DFT results

Within r²SCAN with spin–orbit coupling, holes in BaMgF4 (space group Cmcm) (remark: The holes are so heavy that they may hop rather than move in bands, which the calculation assumes) is found to have a peak thermoelectric power factor per relaxation time at 300 K of 16 ×10¹⁰ W/(m K² s), a peak thermoelectric power factor per relaxation time at 600 K of 20 ×10¹⁰ W/(m K² s) and a peak thermoelectric power factor per relaxation time at 900 K of 21 ×10¹⁰ W/(m K² s). Hole-type charge carriers in Cd1 Hg1 S2 (space group P3m1) was studied in r²SCAN with spin–orbit coupling (remark: The undoped crystal's own electrons and holes change the coefficient by 10 μV/K or more up to 10¹⁸ per cm³ at 600 K and up to 10¹⁹ at 900 K, and the second set's often at heavier doping and lower temperature too. Those values, of which some even have their sign reversed, hang on the gap, and on giving electrons and holes the same relaxation time. r2SCAN usually makes a gap too narrow. HSE06 gives these bands a gap of 1.17 eV), where its peak thermoelectric power factor per relaxation time at 300 K equals 8.0 ×10¹⁰ W/(m K² s), its peak thermoelectric power factor per relaxation time at 600 K equals 27 ×10¹⁰ W/(m K² s) and its peak thermoelectric power factor per relaxation time at 900 K equals 48 ×10¹⁰ W/(m K² s). Within r²SCAN with spin–orbit coupling, hole-type charge carriers in O8 Sn1 Ti3 (space group Immm) is found to have a peak thermoelectric power factor per relaxation time at 300 K of 6.0 ×10¹⁰ W/(m K² s), a peak thermoelectric power factor per relaxation time at 600 K of 16 ×10¹⁰ W/(m K² s) and a peak thermoelectric power factor per relaxation time at 900 K of 27 ×10¹⁰ W/(m K² s). Mobile electrons in K2 P2 Si1 (space group Ibam) was studied in r²SCAN with spin–orbit coupling, where its peak thermoelectric power factor per relaxation time at 300 K equals 8.3 ×10¹⁰ W/(m K² s), its peak thermoelectric power factor per relaxation time at 600 K equals 24 ×10¹⁰ W/(m K² s) and its peak thermoelectric power factor per relaxation time at 900 K equals 43 ×10¹⁰ W/(m K² s).